{"formula": "Mn-Rh compound Mn3Rh", "sg": "Pm-3m, No. 221", "case": "(111) facet, film 6.2 angstroms in thickness", "xc": "GGA-PBEsol", "remark": "doubtful", "specific surface energy [J/m²]": 2.63}
{"formula": "lanthanum nickel boride LaNi4B", "sg": "P6/mmm, No. 191", "case": "Ga_B, sublattice concentration 1/6", "xc": "HSE06 hybrid DFT", "substitutional energy [eV]": 1.13}
{"formula": "InAl3N2As2", "sg": "P3m1, No. 156", "case": "(11-20) facet, film 9.1 angstroms in thickness", "xc": "r2SCAN meta-GGA", "remark": "doubtful: it includes the strain energy of another functional's geometry", "specific surface energy [J/m²]": 0.34}
{"formula": "Ba5Se2S2Te", "sg": "Immm", "xc": "MACE-MPA-0 (machine-learned potential)", "V/N [Å³/atom]": 37.1}
{"formula": "LiZrRhPb", "sg": "F-43m", "case": "(110) surface, 13.7 Å film", "xc": "HSE06 hybrid DFT", "computed bandgap energy [eV]": 0.26}
{"formula": "ordered Hf0.75Ti0.25Se2", "sg": "R-3m, No. 166", "case": "O_i^{0}, relative to the pure elements, supercell of 24 atoms", "xc": "HSE06+D3(BJ)", "remark": "doubtful: it includes the strain energy of another functional's geometry", "E_form [eV]": -1.82}
{"formula": "MgCdZn3Te5", "sg": "Cm", "case": "(010) surface, 4.4 Å film", "xc": "HISS+SOC", "ionization potential (IP) [eV]": 6.15}
{"formula": "potassium strontium cadmium oxide K2SrCd2O4", "sg": "C2/m, No. 12", "case": "(010) facet, film 3.7 angstroms in thickness", "xc": "HISS", "ionization potential (IP) [eV]": 4.36}
{"formula": "Ta-W-Zn compound Ta5W4Zn", "sg": "P4/mmm, No. 123", "case": "(101) facet, film 9.5 angstroms in thickness", "xc": "r2SCAN+SOC", "DOS near E_F (about ±0.2 eV) [states/eV per atom]": 0.638}
{"formula": "α-quartz germanium(IV) oxide", "sg": "P3121, No. 152", "xc": "r2SCAN0", "computed width of the largest electronic gap close to E_F [eV]": 6.604, "computed highest occupied to lowest unoccupied eigenvalue gap [eV]": 6.604, "expt.": "band gap = 6.6 eV (hexagonal, quartz type)"}
{"formula": "BaYPd2Ga2", "sg": "P-3m1", "xc": "PET-MAD-S 1.6 (machine-learned potential)", "remark": "without LO-TO splitting", "highest optical phonon frequency at Γ [1/cm]": 187}
{"formula": "sodium nickel gallium fluoride Na2NiGaF7", "sg": "Imma, No. 74", "case": "Pb_Na (site 1 of 2), sublattice concentration 1/8", "xc": "r2SCAN meta-GGA", "remark": "not the ground state", "substitutional energy [eV]": 4.09}
{"formula": "Fe2Rh8Zn2Sn3Pb", "sg": "I4/mmm, No. 139", "xc": "r2SCAN meta-GGA", "ΔH_f [eV atom⁻¹]": -0.35}
{"formula": "TiSiO4", "sg": "F-43m", "xc": "GGA-PBEsol", "elastic constant C44 [GPa]": 34.18, "Poisson's ratio (Hill)": 0.396}
{"formula": "AgCu2Al4", "sg": "I4mm", "case": "(100) surface, 6.9 Å film", "xc": "HSEsol", "remark": "doubtful: the cell's symmetry or starting geometry may have kept it from a lower structure", "DOS near E_F (about ±0.2 eV) [states/eV per atom]": 0.283}
{"formula": "MoN", "sg": "P3m1", "xc": "SG4", "DOS near E_F (about ±0.4 eV) [states/eV per atom]": 0.562}